{"compound": "exchange reaction B(CH3)3(g) + GeH4(g) → BH(CH3)2(g) + GeH3CH3(g)", "method": "PBE0-D3(BJ)//ωB97X-D3(BJ)", "remark": "not checked against measurements", "enthalpy of reaction at 298 K [kJ mol⁻¹]": 25.8}
{"compound": "O vacancy with added H near the interface of orthorhombic Hf0.5Zr0.5O2(100) on amorphous Al2O3", "system": "at a depth of 0.0 Å in amorphous Al2O3 from interface 1", "method": "r²SCAN", "remark": "one site in one model; a lower structure may be missing; the passivant doesn't stay bonded at the defect; its depth differs with its charge; not checked against measurements", "binding energy (positive if bound) relative to interstitial H 6.5 Å into the orthorhombic Hf0.5Zr0.5O2 (Fermi level at the VBM of orthorhombic Hf0.5Zr0.5O2) [eV]": 0.80}
{"compound": "GaAs", "system": "Mg_Ga-As_Ga pair, charge -1, atom: As with 4 As at 2.50 to 2.62 Å, part of the defect", "method": "r²SCAN", "ground-state q_Bader(As) [e]": 0.22, "As Bader charge variation ΔQ with respect to the perfect lattice [e]": 0.89}
{"compound": "gaseous SnCl3(NSi2H6)", "system": "name: trichloro(disilylamido)tin", "method": "G0W0@ωB97X-D3(BJ)//ωB97X-D3(BJ)", "remark": "not checked against measurements", "binding energy of the occupied level numbered 2 from the HOMO, degenerate sets counted once [eV]": 12.1, "binding energy of the occupied level numbered 3 from the HOMO, degenerate sets counted once [eV]": 12.6, "binding energy of the occupied level numbered 4 from the HOMO, degenerate sets counted once [eV]": 12.8, "binding energy of the occupied level numbered 5 from the HOMO, degenerate sets counted once [eV]": 12.9, "binding energy of the occupied level numbered 6 from the HOMO, degenerate sets counted once [eV]": 13.5, "binding energy of the occupied level numbered 7 from the HOMO, degenerate sets counted once [eV]": 13.6}
{"compound": "Mo3Si", "space_group": "Pm-3n", "system": "Sb_Mo defect", "method": "RPBE on r²SCAN geometries", "remark": "not checked against measurements", "heat of solution of antimony (references: bulk Sb and bulk Mo) [eV]": 3.45}
{"compound": "Ge", "space_group": "Fd-3m", "system": "Cu_Ge at a Lomer edge dislocation, Burgers vector 1/2⟨110⟩, line along ⟨110⟩, glide plane (001), core structure: 5/7 ring, one defect per 16.1 Å of line", "method": "HSE06 on r²SCAN geometries", "remark": "not checked against measurements; an electronic state is unsure; the crystal between the cell's cores is strongly sheared", "most stable charge state at the dislocation core with the Fermi level 12% of the way up the gap [e]": -1, "thermodynamically stable defect charge state in bulk, EF at 12% of the band gap above the VBM [e]": 0.00, "Fermi level above the bulk VBM at which the defect in the bulk changes between charge states +1 and 0 [eV]": 0.02, "Fermi level above the bulk VBM at which the defect in the bulk changes between charge states 0 and -1 [eV]": 0.10, "Fermi level above the bulk VBM at which the defect in the bulk changes between charge states -1 and -2 [eV]": 0.36, "Fermi level above the bulk VBM at which the defect in the bulk changes between charge states -2 and -3 [eV]": 0.55}
{"compound": "GaN", "system": "F_i-Ge_Ga pair, charge +1, spin 1/2, about C1 symmetry, nucleus: Ga with 4 N at 1.95 to 1.97 Å, 2.65 Å from the atom with the most spin", "method": "PBEsol on HSE06 geometries", "remark": "this charge is never the stable one", "nuclear quadrupole coupling constant (NQCC) of gallium-69 [MHz]": -2.98, "integrated spin magnetization in the atom's Voronoi volume [electrons]": 0.001}
{"compound": "substitutional fluorine impurity (F_O) in an amorphous oxide of Ga and Zn in the atomic ratio 1:2", "system": "q = +1, Zn–F–Zn bridging fluoride, bond lengths 1.98 and 1.99 Å", "method": "r²SCAN", "remark": "a learned potential made the glass", "harmonic frequency of the defect's highest localized mode with the host clamped [cm^-1]": 382, "net Bader charge of that fluorine atom [e]": -0.78}